[DFT-r2SCAN] RaSnWO₆ [Pc, no. 7]: computed least direct gap = 2.21 eV
[DFT-r2SCAN] BaSnSb₂S₆ [P2₁/c, no. 14]: computed least direct gap = 1.36 eV